trigonal Mg2Ga [P31c, trigonal], substitutional Si on the Ga site (Si_Ga) (9-fold site), 1 in every 18 substituted by vdW-DF-cx (remark: doubtful: it includes the strain energy of another functional's geometry) => substitution energy 0.2 eV
monoclinic Pd2NiF8 (100) [C2/m, monoclinic], d_slab = 8.9 Å by r2SCAN (remark: not the ground state) => surface energy per unit area 0.9 J/m2
tetragonal Nb4AlB (101) [P4/mcc, tetragonal], d_slab = 7.7 Å by PBEsol => work function Φ 3.9 eV
D022 titanium trialuminide [I4/mmm, tetragonal], substitutional vanadium on the Al site (site 2 of 2), 1 in every 27 substituted by HSEsol => electronic density of states near the Fermi level (within about 0.4 eV) 0.370 states/eV per atom
ScHfCu, (100) film, about 8 Å thick by MGGAC => electronic density of states near the Fermi level (within about 0.2 eV) 1.044 states/eV per atom
Y6NiSn2 [P-62m], neutral Ni-on-Sn antisite, 27-atom cell, from the pure elements by HSE06 (remark: doubtful: it includes the strain energy of another functional's geometry) => energy of formation 0.7 eV
monoclinic Co3Pd3HfGe4 [Pm, monoclinic] by PET-OMat-S (machine-learned potential) => compression modulus 154 GPa
orthorhombic lanthanum orthotantalate (110), d_slab = 7.6 Å by HSE06 => surface energy per unit area 0.9 J/m2
V2WMo2 [R-3m], (0001) surface, 8.9 Å film by PBEsol => work function Φ 4.1 eV
tetragonal Mg2Cd3S5 (100) [I-4m2, tetragonal], d_slab = 4.1 Å by PET-OMat-S (machine-learned potential) => surface energy per unit area 0.4 J/m2
tetragonal Ag2CuPS4 (100) [I-4, tetragonal], d_slab = 5.5 Å by PBEsol => calculated energy band gap 1.7 eV
Ni5InTe [P4/mmm], I substituting for Te, 1 in 4 by r²SCAN+SOC => substitution energy 1.5 eV
hexagonal Zr5Sn3S [P63/mcm, hexagonal], neutral S vacancy (V_S), 36-atom cell, chemical potentials of the pure elements by PET-MAD-S 1.6 (machine-learned potential) => energy of formation 2.9 eV
AlB2-type magnesium diboride (10-11), d_slab = 8.5 Å by r²SCAN+rVV10 => electronic density of states near the Fermi level (within about 0.2 eV) 0.236 states/eV per atom
monoclinic VP2O7 [P21, monoclinic], substitutional Cr on the vanadium site (Cr_V), 1 in every 4 substituted by HSEsol (remark: doubtful) => calculated maximum bandgap in the neighbourhood of the Fermi energy 1.882 eV
L12 CrPt3 [Pm-3m], Au substituting for Cr, 12.5% Au by HSE06 => electronic density of states near the Fermi level (within about 0.4 eV) 0.762 states/eV per atom, spin polarization near E_F 27.81 %, net spin magnetisation per cell 22.78 μB, largest local magnetic moment (spin contribution) 3.389 μB